Simulation summary

When HfAlSe (P4/nmm, no. 129) is calculated with MACE-MPA-0 (machine-learned potential), the K0 is 91 GPa.